Calculated properties

- IrPTe (space group P213), (001) surface, 15.1 Å film: HSE nearest-neighbor distance averaged over all atoms 2.402 Å, film thickness measured between the outermost atomic centers 13.65 Å, minimum nearest-neighbour distance 2.276 Å
- Pd6PtMo2 (space group C2/m, monoclinic): EAM (force field) volume 15.3 Å³ per atom